Calculated properties

[r2SCAN + SOC] Zr3Pd4Bi2Sb2 (space group I-42m): r2SCAN-calculated gap including spin-orbit effects = 0.48 eV